Computed values

[r2SCAN+rVV10] LaPdSb2 (P4/nmm, No. 129), (101) facet: specific surface energy = 0.93 J m⁻²
[r2SCAN meta-GGA] ordered Mg0.875Zn0.125Sc2O4 (P-43m, No. 215), (100) facet (remark: may be polar): specific surface energy = 1.94 J m⁻²
[r2SCAN meta-GGA] HfZrN (Pmn2_1, No. 31), (101) facet: specific surface energy = 2.44 J m⁻²
[r2SCAN meta-GGA] MgNiAl4 (Pmma, No. 51), (111) facet, nonmagnetic calculation: specific surface energy = 1.18 J m⁻²
[r2SCAN meta-GGA] Ag2InGaS4 (I-4), (101) surface: specific surface energy = 0.44 J m⁻²
[r2SCAN meta-GGA] Ti4GeC3 (P63/mmc), (0001) surface: specific surface energy = 2.61 J m⁻²
[r2SCAN meta-GGA] Sr5O4 (I4/m, No. 87), (101) facet: specific surface energy = 0.63 J m⁻²
[r2SCAN meta-GGA] Sc2C (P-3m1, No. 164), (0001) facet: specific surface energy = 0.97 J m⁻²